First-principles data

Task: estimate the SOGGA11 result for a neutral magnesium-on-scandium antisite defect (MgSc) (site 2 of 2) in MgSc₄Ag₅ (space group P4/mmm) (40-atom host supercell).
Answer: D(E) averaged from about 0.4 eV below to about 0.4 eV above E_F 0.756 states/eV per atom

Task: estimate the optPBE-vdW result for a neutral zinc-on-palladium antisite defect (ZnPd) in PdZn₃ (space group I4/mmm) (36-atom host supercell).
Answer: D(E) averaged from about 0.4 eV below to about 0.4 eV above E_F 0.206 states/eV per atom